{"formula": "Pt4NbV3", "sg": "I4/mmm", "xc": "HSE06 hybrid DFT", "density of states within about 0.2 eV of the Fermi level [states/eV per atom]": 0.489}
{"formula": "Zr2NbC2N", "sg": "I4/mmm", "xc": "GGA-PBEsol", "bulk modulus [GPa]": 266}
{"formula": "InGa4N2As3", "sg": "R3m", "case": "at 6 GPa", "xc": "optPBE-vdW", "remark": "without LO-TO splitting", "top optical phonon [cm-1]": 606}
{"formula": "Al6N4PAs", "sg": "P3m1", "xc": "GGA-PBEsol", "energy of formation [eV/atom]": -0.83}
{"formula": "Zr2RuAl3", "sg": "R-3m", "xc": "HSE06 hybrid DFT", "bulk modulus [GPa]": 148}
{"formula": "MgAl2SeS2Te", "sg": "P1", "xc": "r2SCAN meta-GGA", "volume [Å³/atom]": 25.6}
{"formula": "BaMn2Sb2O", "sg": "P4/mmm", "xc": "DFT-LDA", "density of states within about 0.4 eV of the Fermi level [states/eV per atom]": 0.653, "largest spin moment on one atom [μB]": 3.071}
{"formula": "Cu3PS4", "sg": "I-42m", "xc": "GGA-PBEsol", "elastic constant C13 [GPa]": 80.14, "elastic constant C33 [GPa]": 123.5, "elastic constant C44 [GPa]": 51.49, "Poisson's ratio (Hill average)": 0.326, "longitudinal speed of sound in a polycrystal [km/s]": 5.778, "transverse speed of sound in a polycrystal [km/s]": 2.939}